- amorphous InGaZnO4 (cooled at 3 K/ps), O atom (bonded to 2 In and 1 Zn; 3.53 Å from the defect) at an O vacancy (charge 0; the missing O was bonded to 1 In, 1 Ga and 2 Zn; nearest metals Zn at 1.7 Å, Ga at 1.8 Å, Zn at 2.3 Å, In at 2.4 Å and Zn at 2.9 Å): r2SCAN meta-GGA (remark: not checked against measurements; a learned potential made the glass; with the core hole its sign may differ) initial-state O 1s binding-energy shift (relative to its element's mean in the defect-free film) -0.52 eV, initial-state O 1s binding-energy shift (relative to the same atom without the defect) -0.09 eV
- amorphous In-Ga-Zn-O (In:Ga:Zn = 2:1:1), O atom (bonded to 3 In and 1 Zn; 3.84 Å from the defect) at interstitial H (charge -1; as a hydroxyl; nearest metals Zn at 2.5 Å, Zn at 2.6 Å, In at 2.6 Å, In at 2.8 Å and Ga at 2.8 Å): r2SCAN meta-GGA (remark: not checked against measurements; a learned potential made the glass; metals trap two of the electrons, and in HSE06 such forms are almost never as stable as charge +1; includes a lasting rearrangement of the glass; without the cell's charged background, about 0.2 eV higher per unit of positive charge; with the core hole its sign may differ) initial-state O 1s binding-energy shift (relative to its element's mean in the defect-free film) -0.01 eV, initial-state O 1s binding-energy shift (relative to the same atom without the defect) -0.29 eV
- amorphous In-Ga-Zn-O (In:Ga:Zn = 1:3:2), O atom (bonded to 1 In, 1 Ga and 2 Zn; 2.62 Å from the defect) at interstitial H (charge +1; as a hydroxyl; nearest metals Ga at 2.4 Å, Zn at 2.6 Å, In at 2.6 Å, Ga at 2.7 Å and Zn at 2.9 Å): r2SCAN meta-GGA (remark: not checked against measurements; a learned potential made the glass; without the cell's charged background, about 0.2 eV higher per unit of positive charge; with the core hole its sign may differ) initial-state O 1s binding-energy shift (relative to its element's mean in the defect-free film) 0.47 eV, initial-state O 1s binding-energy shift (relative to the same atom without the defect) 0.01 eV
- a-GaZnO (Ga:Zn = 1:5), O atom (of a hydroxyl; neighbours Zn at 1.94 Å (which has 4 O), Zn at 2.05 Å (4 O), Zn at 2.07 Å (4 O); H at 1.003 Å; 1.0 Å from the defect) at interstitial H (charge +1; as a hydroxyl; nearest metals Zn at 2.4 Å, Zn at 2.4 Å, Zn at 2.6 Å, Zn at 2.8 Å and Zn at 2.8 Å): r2SCAN meta-GGA (remark: not checked against measurements; a learned potential made the glass; includes a lasting rearrangement of the glass; without the cell's charged background, about 0.2 eV higher per unit of positive charge; with the core hole its sign may differ) initial-state O 1s binding-energy shift (relative to its element's mean in the defect-free film) 1.07 eV, initial-state O 1s binding-energy shift (relative to the same atom without the defect) 1.10 eV
- amorphous Ga-Zn oxide (Ga:Zn = 1:1), O atom (bonded to 1 Ga and 3 Zn; 3.85 Å from the defect) at an O vacancy holding one H (charge -1; as H on metal; the missing O was bonded to 1 Ga and 3 Zn; nearest metals Ga at 1.5 Å, Zn at 1.7 Å, Zn at 1.8 Å, Zn at 2.0 Å and Ga at 3.3 Å): r2SCAN meta-GGA (remark: not checked against measurements; a learned potential made the glass; metals trap two of the electrons, and in HSE06 such forms are almost never as stable as charge +1; without the cell's charged background, about 0.2 eV higher per unit of positive charge; with the core hole its sign may differ) initial-state O 1s binding-energy shift (relative to its element's mean in the defect-free film) 0.35 eV, initial-state O 1s binding-energy shift (relative to the same atom without the defect) 0.08 eV
- In₂O₃ in the amorphous state, O atom (bonded to 4 In; 3.26 Å from the defect) at an O vacancy holding one H (charge +1; as H on metal; the missing O was bonded to 4 In; nearest metals In at 1.9 Å, In at 2.2 Å, In at 2.3 Å, In at 2.5 Å and In at 3.7 Å): r2SCAN meta-GGA (remark: not checked against measurements; a learned potential made the glass; without the cell's charged background, about 0.2 eV higher per unit of positive charge; with the core hole its sign may differ) initial-state O 1s binding-energy shift (relative to its element's mean in the defect-free film) 0.05 eV, initial-state O 1s binding-energy shift (relative to the same atom without the defect) -0.05 eV
- amorphous In-Ga-Zn-O (In:Ga:Zn = 4:2:3), O atom (of a hydroxyl; neighbours Zn at 2.03 Å (which has 4 O), Zn at 2.05 Å (5 O), In at 2.26 Å (5 O); H at 0.979 Å; 0.98 Å from the defect) at interstitial H (charge +1; as a hydroxyl; nearest metals Zn at 2.3 Å, Zn at 2.4 Å, Zn at 2.4 Å, In at 2.5 Å and Ga at 3.0 Å): r2SCAN meta-GGA (remark: not checked against measurements; a learned potential made the glass; without the cell's charged background, about 0.2 eV higher per unit of positive charge; with the core hole its sign may differ) initial-state O 1s binding-energy shift (relative to its element's mean in the defect-free film) 0.97 eV, initial-state O 1s binding-energy shift (relative to the same atom without the defect) 1.50 eV
- amorphous In-Ga-Zn-O (In:Ga:Zn = 2:1:3), O atom (bonded to 2 In and 1 Zn; to 2 In and 2 Zn without the defect; 3.52 Å from the defect) at interstitial H (charge +1; as a hydroxyl; nearest metals Zn at 2.3 Å, In at 2.3 Å, Zn at 2.4 Å, Ga at 2.7 Å and Zn at 3.0 Å): r2SCAN meta-GGA (remark: not checked against measurements; a learned potential made the glass; without the cell's charged background, about 0.2 eV higher per unit of positive charge; with the core hole its sign may differ) initial-state O 1s binding-energy shift (relative to its element's mean in the defect-free film) 0.15 eV, initial-state O 1s binding-energy shift (relative to the same atom without the defect) 0.07 eV
- amorphous In-Ga-Zn-O (In:Ga:Zn = 5:1:3), O atom (bonded to 2 In, 1 Ga and 1 Zn; 3.92 Å from the defect) at interstitial H (charge -1; as a hydroxyl; nearest metals Zn at 2.4 Å, In at 2.6 Å, Zn at 2.6 Å, In at 2.7 Å and Zn at 2.9 Å): r2SCAN meta-GGA (remark: not checked against measurements; a learned potential made the glass; it may ionize in a larger cell; metals trap two of the electrons, and in HSE06 such forms are almost never as stable as charge +1; includes a lasting rearrangement of the glass; without the cell's charged background, about 0.2 eV higher per unit of positive charge; with the core hole its sign may differ) initial-state O 1s binding-energy shift (relative to its element's mean in the defect-free film) 0.55 eV, initial-state O 1s binding-energy shift (relative to the same atom without the defect) -0.24 eV
- amorphous In-Zn oxide (In:Zn = 1:5), O atom (neighbours Zn at 1.84 Å (which has 3 O), Zn at 1.96 Å (4 O), Zn at 1.99 Å (3 O), Zn at 2.03 Å (4 O); 1.88 Å from the defect) at an O vacancy (charge 0; the missing O was bonded to 1 In and 4 Zn; nearest metals Zn at 1.7 Å, Zn at 1.7 Å, In at 2.3 Å, Zn at 2.3 Å and Zn at 2.4 Å): r2SCAN meta-GGA (remark: not checked against measurements; a learned potential made the glass; it may ionize in a larger cell; with the core hole its sign may differ) initial-state O 1s binding-energy shift (relative to its element's mean in the defect-free film) 0.24 eV, initial-state O 1s binding-energy shift (relative to the same atom without the defect) 0.52 eV
- a-GaZnO (Ga:Zn = 1:2), O atom (bonded to 1 Ga and 2 Zn; 2.93 Å from the defect) at interstitial H (charge -1; as H on metal; nearest metals Zn at 1.6 Å, Zn at 1.8 Å, Zn at 2.8 Å, Zn at 3.2 Å and Ga at 3.3 Å): r2SCAN meta-GGA (remark: not checked against measurements; a learned potential made the glass; usually not the lowest form at this charge; includes a lasting rearrangement of the glass; without the cell's charged background, about 0.2 eV higher per unit of positive charge; with the core hole its sign may differ) initial-state O 1s binding-energy shift (relative to its element's mean in the defect-free film) -0.83 eV, initial-state O 1s binding-energy shift (relative to the same atom without the defect) -0.07 eV
- amorphous In-Ga-Zn-O (In:Ga:Zn = 1:4:1), O atom (bonded to 2 Ga and 1 Zn; 2.66 Å from the defect) at interstitial H (charge -1; as H on metal; nearest metals Ga at 1.5 Å, Zn at 1.7 Å, Ga at 2.9 Å, Ga at 3.3 Å and Ga at 3.4 Å): r2SCAN meta-GGA (remark: not checked against measurements; a learned potential made the glass; usually not the lowest form at this charge; without the cell's charged background, about 0.2 eV higher per unit of positive charge; with the core hole its sign may differ) initial-state O 1s binding-energy shift (relative to its element's mean in the defect-free film) -0.02 eV, initial-state O 1s binding-energy shift (relative to the same atom without the defect) -0.19 eV
- amorphous In-Ga-Zn-O (In:Ga:Zn = 2:2:1), O atom (bonded to 3 In; 3.00 Å from the defect) at interstitial H (charge +1; as a hydroxyl; nearest metals In at 2.6 Å, In at 2.8 Å, In at 2.9 Å, In at 3.0 Å and Ga at 3.1 Å): r2SCAN meta-GGA (remark: not checked against measurements; a learned potential made the glass; without the cell's charged background, about 0.2 eV higher per unit of positive charge; with the core hole its sign may differ) initial-state O 1s binding-energy shift (relative to its element's mean in the defect-free film) -0.24 eV, initial-state O 1s binding-energy shift (relative to the same atom without the defect) 0.22 eV
- a-InGaO (In:Ga = 1:2), O atom (bonded to 2 In and 1 Ga; 2.98 Å from the defect) at interstitial H (charge +1; as a hydroxyl; nearest metals Ga at 2.5 Å, In at 2.6 Å, In at 2.6 Å, In at 2.9 Å and In at 2.9 Å): r2SCAN meta-GGA (remark: not checked against measurements; a learned potential made the glass; includes a lasting rearrangement of the glass; without the cell's charged background, about 0.2 eV higher per unit of positive charge; with the core hole its sign may differ) initial-state O 1s binding-energy shift (relative to its element's mean in the defect-free film) -0.23 eV, initial-state O 1s binding-energy shift (relative to the same atom without the defect) 0.03 eV
- amorphous In-Ga-Zn-O (In:Ga:Zn = 1:2:1), O atom (neighbours Ga at 1.87 Å (which has 5 O), Zn at 1.92 Å (4 O), In at 2.04 Å (5 O); 2.71 Å from the defect) at an O vacancy (charge 0; the missing O was bonded to 1 In and 2 Ga; nearest metals In at 1.6 Å, Ga at 1.7 Å, Ga at 2.1 Å, Ga at 3.5 Å and Ga at 3.7 Å): r2SCAN meta-GGA (remark: not checked against measurements; a learned potential made the glass; with the core hole its sign may differ) initial-state O 1s binding-energy shift (relative to its element's mean in the defect-free film) -0.66 eV, initial-state O 1s binding-energy shift (relative to the same atom without the defect) -1.07 eV
- amorphous In-Ga-Zn-O (In:Ga:Zn = 3:1:2), O atom (bonded to 4 In; 3.68 Å from the defect) at an O vacancy holding one H (charge +1; as H on metal; the missing O was bonded to 3 In; nearest metals In at 2.0 Å, In at 2.0 Å, In at 2.2 Å, Ga at 3.5 Å and Zn at 3.7 Å): r2SCAN meta-GGA (remark: not checked against measurements; a learned potential made the glass; without the cell's charged background, about 0.2 eV higher per unit of positive charge; with the core hole its sign may differ) initial-state O 1s binding-energy shift (relative to its element's mean in the defect-free film) 0.07 eV, initial-state O 1s binding-energy shift (relative to the same atom without the defect) 0.04 eV
- amorphous In-Ga-Zn-O (In:Ga:Zn = 5:1:6), O atom (bonded to 4 In; 3.37 Å from the defect) at an O vacancy holding one H (charge -1; as H on metal; the missing O was bonded to 1 In, 1 Ga and 1 Zn; nearest metals In at 1.7 Å, In at 2.0 Å, In at 2.3 Å, Zn at 2.3 Å and Zn at 3.7 Å): r2SCAN meta-GGA (remark: not checked against measurements; a learned potential made the glass; the structure isn't a minimum in HSE06; metals trap two of the electrons, and in HSE06 such forms are almost never as stable as charge +1; without the cell's charged background, about 0.2 eV higher per unit of positive charge; with the core hole its sign may differ) initial-state O 1s binding-energy shift (relative to its element's mean in the defect-free film) 0.28 eV, initial-state O 1s binding-energy shift (relative to the same atom without the defect) 0.02 eV
- amorphous In-Ga-Zn-O (In:Ga:Zn = 1:1:2), O atom (bonded to 1 In and 3 Zn; 3.59 Å from the defect) at an O vacancy holding one H (charge +1; as H on metal; the missing O was bonded to 1 In, 1 Ga and 2 Zn; nearest metals Zn at 1.9 Å, Ga at 1.9 Å, In at 2.2 Å, Zn at 2.4 Å and In at 3.4 Å): r2SCAN meta-GGA (remark: not checked against measurements; a learned potential made the glass; without the cell's charged background, about 0.2 eV higher per unit of positive charge; with the core hole its sign may differ) initial-state O 1s binding-energy shift (relative to its element's mean in the defect-free film) -0.19 eV, initial-state O 1s binding-energy shift (relative to the same atom without the defect) 0.00 eV
- amorphous In-Ga-Zn oxide (In:Ga:Zn = 2:1:2), O atom (bonded to 3 In and 1 Zn; 3.04 Å from the defect) at an O vacancy holding one H (charge +1; as H on metal; the missing O was bonded to 2 Ga and 1 Zn; nearest metals Ga at 1.8 Å, Zn at 2.1 Å, Ga at 2.3 Å, Zn at 2.9 Å and In at 3.2 Å): r2SCAN meta-GGA (remark: not checked against measurements; a learned potential made the glass; without the cell's charged background, about 0.2 eV higher per unit of positive charge; with the core hole its sign may differ) initial-state O 1s binding-energy shift (relative to its element's mean in the defect-free film) 0.18 eV, initial-state O 1s binding-energy shift (relative to the same atom without the defect) 0.03 eV
- Ga₂O₃ in the amorphous state, O atom (bonded to 3 Ga; 2.96 Å from the defect) at an O vacancy (charge 0; the missing O was bonded to 3 Ga; nearest metals Ga at 1.5 Å, Ga at 1.7 Å, Ga at 2.0 Å, Ga at 2.8 Å and Ga at 3.1 Å): r2SCAN meta-GGA (remark: not checked against measurements; a learned potential made the glass; with the core hole its sign may differ) initial-state O 1s binding-energy shift (relative to its element's mean in the defect-free film) -0.16 eV, initial-state O 1s binding-energy shift (relative to the same atom without the defect) 0.00 eV
- a-InZnO (In:Zn = 1:3), O atom (bonded to 1 In and 3 Zn; 3.15 Å from the defect) at an O vacancy holding one H (charge +1; as H on metal; the missing O was bonded to 2 In and 2 Zn; nearest metals In at 2.1 Å, Zn at 2.2 Å, In at 2.5 Å, Zn at 2.7 Å and Zn at 2.7 Å): r2SCAN meta-GGA (remark: not checked against measurements; a learned potential made the glass; without the cell's charged background, about 0.2 eV higher per unit of positive charge; with the core hole its sign may differ) initial-state O 1s binding-energy shift (relative to its element's mean in the defect-free film) -0.01 eV, initial-state O 1s binding-energy shift (relative to the same atom without the defect) 0.18 eV
- a-InGaO (In:Ga = 1:5), O atom (bonded to 2 In and 1 Ga; 2.82 Å from the defect) at interstitial H (charge -1; as H on metal; nearest metals Ga at 1.7 Å, In at 2.3 Å, Ga at 2.5 Å, In at 2.8 Å and In at 3.1 Å): r2SCAN meta-GGA (remark: not checked against measurements; a learned potential made the glass; usually not the lowest form at this charge; without the cell's charged background, about 0.2 eV higher per unit of positive charge; with the core hole its sign may differ) initial-state O 1s binding-energy shift (relative to its element's mean in the defect-free film) -0.29 eV, initial-state O 1s binding-energy shift (relative to the same atom without the defect) 0.04 eV
- a-InZnO (In:Zn = 1:2), O atom (bonded to 1 In and 2 Zn; 3.12 Å from the defect) at interstitial H (charge +1; as a hydroxyl; nearest metals Zn at 2.4 Å, Zn at 2.6 Å, Zn at 2.6 Å, Zn at 2.6 Å and Zn at 2.7 Å): r2SCAN meta-GGA (remark: not checked against measurements; a learned potential made the glass; the structure isn't a minimum in HSE06; without the cell's charged background, about 0.2 eV higher per unit of positive charge; with the core hole its sign may differ) initial-state O 1s binding-energy shift (relative to its element's mean in the defect-free film) -0.15 eV, initial-state O 1s binding-energy shift (relative to the same atom without the defect) -0.08 eV
- amorphous In-Ga-Zn-O (In:Ga:Zn = 10:1:1), O atom (bonded to 3 In and 1 Zn; 3.28 Å from the defect) at interstitial H (charge +1; as a hydroxyl; nearest metals In at 2.5 Å, In at 2.6 Å, In at 2.7 Å, In at 2.9 Å and In at 3.1 Å): r2SCAN meta-GGA (remark: not checked against measurements; a learned potential made the glass; includes a lasting rearrangement of the glass; without the cell's charged background, about 0.2 eV higher per unit of positive charge; with the core hole its sign may differ) initial-state O 1s binding-energy shift (relative to its element's mean in the defect-free film) -0.05 eV, initial-state O 1s binding-energy shift (relative to the same atom without the defect) 0.05 eV